Within DD-PBE0 on HSE06 geometries, the gallium vacancy adjacent to hydrogen in an interstitial position (V_Ga–H_i) in beta-gallia (charge -1, spin 1/2, on the Ga site with 4 O at a mean 1.84 Å, about Cs symmetry, nucleus: Ga with 4 O at 1.83 to 1.87 Å, 3.24 Å from the atom with the most spin, mean of 2 alike) (remark: the isotropic part lacks core polarization) is found to have a gallium-69 contact hyperfine constant of -3.02 MHz and an anisotropic part (A∥ − a_iso)/2 of the ⁶⁹Ga hyperfine interaction of 0.42 MHz. Iron replacing gallium adjacent to the nitrogen vacancy (FeGa–VN) in alpha-gallium(III) nitride (charge +3, spin 5/2, about C3v symmetry, nucleus: Ga with 4 N at 1.93 to 1.95 Å, 5.0 Å from the atom with the most spin, mean of 3 alike) was studied in PBEsol on HSE06 geometries (remark: the isotropic part lacks core polarization), where its gallium-69 contact hyperfine constant equals 0.69 MHz and its anisotropic part (A∥ − a_iso)/2 of the ⁶⁹Ga hyperfine interaction equals 0.14 MHz. Within HSE06 hybrid DFT, the gallium vacancy (VGa) in ZB gallium(III) arsenide (charge -1, spin 1, about C3v symmetry, nucleus: Ga with 4 As at 2.43 to 2.48 Å, 4.58 Å from the atom with the most spin, mean of 3 alike) (remark: probably depends on the cell's size; the isotropic part lacks core polarization) is found to have a gallium-69 contact hyperfine constant of 4.77 MHz and an anisotropic part (A∥ − a_iso)/2 of the ⁶⁹Ga hyperfine interaction of 1.30 MHz. Within DD-PBE0 on HSE06 geometries, gallium replacing aluminum (GaAl) in sapphire (aluminium oxide) (charge -1, spin 1/2, about C3 symmetry, nucleus: Ga with 6 O at 2.00 to 2.26 Å, part of the defect and with the most spin) (remark: this charge is never the stable one; the isotropic part lacks core polarization) is found to have a gallium-69 contact hyperfine constant of 9341 MHz and an anisotropic part (A∥ − a_iso)/2 of the ⁶⁹Ga hyperfine interaction of 5.20 MHz. Within HSE06 hybrid DFT, a gallium antisite on the zinc site adjacent to the indium vacancy (GaZn–VIn) in monoclinic indium gallium zinc oxide in P2/m, no. 10 (Ga and Zn ordered in rows, charge -1, spin 1/2, on the In site with 6 O at a mean 2.19 Å, about Cs symmetry, nucleus: Ga with 5 O at 1.87 to 2.17 Å, 3.7 Å from the atom with the most spin, mean of 2 alike) (remark: the isotropic part lacks core polarization) is found to have a gallium-69 contact hyperfine constant of -2.85 MHz and an anisotropic part (A∥ − a_iso)/2 of the ⁶⁹Ga hyperfine interaction of 0.38 MHz. O on P's site in zinc-blende GaP in F-43m (charge 0, spin 1/2, about C3v symmetry, nucleus: Ga with 4 P at 2.36 Å, 3.87 Å from the atom with the most spin, mean of 3 alike) was studied in PBEsol on HSE06 geometries (remark: the isotropic part lacks core polarization), where its gallium-69 contact hyperfine constant equals 102 MHz and its anisotropic part (A∥ − a_iso)/2 of the ⁶⁹Ga hyperfine interaction equals 4.29 MHz. Within DD-PBE0 on HSE06 geometries, Ga on Hf's site in HfZrO4 in Pc (polar orthorhombic phase, Hf and Zr in alternate (001) planes, charge +1, spin 1, about C1 symmetry, nucleus: Ga with 5 O at 1.90 to 2.04 Å, part of the defect, 2.01 Å from the atom with the most spin) (remark: a lower, rearranged state exists; the isotropic part lacks core polarization) is found to have a gallium-69 contact hyperfine constant of -48.3 MHz and an anisotropic part (A∥ − a_iso)/2 of the ⁶⁹Ga hyperfine interaction of -0.62 MHz. Within DD-PBE0 on HSE06 geometries, carbon replacing oxygen adjacent to gallium replacing silicon (CO–GaSi) in alpha-quartz silicon dioxide in P3_221, no. 154 (charge -1, spin 1, about C1 symmetry, nucleus: Ga with 3 O at 1.81 to 1.82 Å and 1 C at 1.89 Å, part of the defect, 1.89 Å from the atom with the most spin) (remark: the isotropic part lacks core polarization) is found to have a gallium-69 contact hyperfine constant of -102 MHz and an anisotropic part (A∥ − a_iso)/2 of the ⁶⁹Ga hyperfine interaction of -5.01 MHz.